formula	method	remark	electronic reaction energy [eV]	reaction free energy with each gas at 1 bar (200 °C) [eV]	reaction free energy with each gas at 1 bar (300 °C) [eV]	reaction free energy with each gas at 1 bar (400 °C) [eV]
the reaction Ru(MeCp)2(g) + 24 H2O(g) → Ru(s) + 12 CO2(g) + 31 H2(g)	RPBE//rev-vdW-DF2	this method missed its lab check, putting depositions too far uphill	9.91	-4.60	-6.49	-8.47
the reaction Mo(CH2CHCHCH2)3(g) + 3 CH3OH(g) → Mo(s) + 6 C2H4(g) + 3 HCHO(g)	rev-vdW-DF2	this method missed its lab check, putting depositions too far uphill	3.70	-0.89	-1.73	-2.55